DFT (PBEsol) run on Co4W2SiGe3 (space group Amm2) (remark: doubtful: the cell and its end members may not have kept one structure) finished: alloy formation enthalpy from the I4/mmm parent compounds Co2WSi2 and Co2WGe2 = -0.368 meV atom⁻¹